DFT results

Formula, System, Theory, Remark, Result
α-cristobalite SiO2(101) with 4.9 F per nm², "ligand transfer F* + Hacac → acac* + HF, which hands acac to a top Si atom (originally bonded to 3 O and 1 F), 1.63 nm² cell", ωB97M-V//r2SCAN+rVV10 with a CCSD(T) cluster correction, r2SCAN+rVV10 missed its lab check on barriers, activation barrier (from the adsorbed state) 1.38 eV; transition-state energy (relative to the separated reactants) 0.81 eV; reverse barrier (from the adsorbed products) 0.55 eV
Si(100) 2×1 with both atoms of every dimer bearing one H, "etch step (*Si)2(*SiH)SiH + H2O(g) + H2O(g) → (*Si)2(*SiH)Si(OH) + H2(g) + H2O(g) (H2O replacing H, with a second H2O as the proton's relay), surface area of 1.18 nm² per cell", ωB97M-V//r2SCAN+rVV10 with a CCSD(T) cluster correction, r2SCAN+rVV10 missed its lab check on barriers, "activation barrier (from the adsorbed state) 1.66 eV; transition-state energy (relative to the separated reactants) 1.01 eV; reverse barrier (from the adsorbed products) 2.03 eV; overall barrier (largest rise from any state to a later one, desorption included) 1.66 eV"